With MACE-MPA-0 (machine-learned potential), we obtain for As4BaO12Sr (P2/m) a lowest zone-center optical phonon frequency (negative if imaginary) of 66.65 1/cm.
With PBEsol, we obtain for Na2CO3 (C2/m) (+3% uniaxial strain along [001]) a strain energy per atom of 1.188 meV atom⁻¹ and a uniaxial normal stress (compression negative) of 1.343 GPa.
Calculations on AgBF4 (Cmcm) (on the lattice of NaBF4) with PBE yield a calculated minimum direct band gap of 3.271 eV.
With revPBE, we obtain for AsCr4LiO8 (I-4m2) (biaxial ε_∥ = +1%, (001) plane) a total magnetic moment per atom of 0.00 μB/atom.
With PBE, we obtain for Pb2PtMoF12 (C2/m) (remark: doubtful: the gap is so narrow that the bands may be inverted) a CBM effective mass of 7.20 m₀.
Calculations on WMo2S4Se2 (P3m1) (+2.25% uniaxial strain along [1-100], other dimensions held) with PBE yield a calculated minimum direct band gap of 0.781 eV.
With GLLB-SC, we obtain for GaAlN2 (P3m1) (P3m1 order with 38% unlike pairs) a calculated band gap E_g of 4.20 eV.
Calculations on In (I4/mmm) with WC+SOC yield a DOS near E_F (about ±0.2 eV) of 0.429 states/eV per atom and a mean Fermi speed of 15.37 10⁵ m/s.
With PET-OMat-S (machine-learned potential), we obtain for CHfNW (R3m) a formation energy from the elements of -0.71 eV/atom.
Calculations on BiTaSe4 (Cm) with PBE yield a formation energy from the elements of -0.43 eV/atom.
Calculations on a freestanding sheet of gallium selenide with PBEsol yield an average in-plane Young's modulus Y_2D of 67.43 N/m.
With PBEsol, we obtain for Hg2Nb2O7 (Fd-3m) (remark: without LO-TO splitting) a highest-frequency Γ mode without LO–TO splitting of 861 1/cm.
With PBEsol+D3(BJ), we obtain for Be3HgS2Te2 (R3m) a mean atomic volume of 20.2 Å³/atom.
With PBEsol, we obtain for TiWC (P3m1) a direction-averaged ρλ of 43.86 10⁻¹⁶ Ω m², a (ρλ)_ab of 49.45 10⁻¹⁶ Ω m², a c-axis resistivity scaling figure of merit (ρ_0λ) of 35.77 10⁻¹⁶ Ω m², a VRH Poisson's ratio of 0.291, an aggregate compressional wave velocity V_P of 6.215 km s⁻¹ and a polycrystalline transverse sound velocity of 3.377 km s⁻¹.
Calculations on Sn2ZnSe3 (P-3m1) with SCAN yield a calculated band gap E_g of 0.00 eV.
With LDA, we obtain for Ba2O6PbZr (P4/mmm) a calculated band gap E_g of 0.16 eV.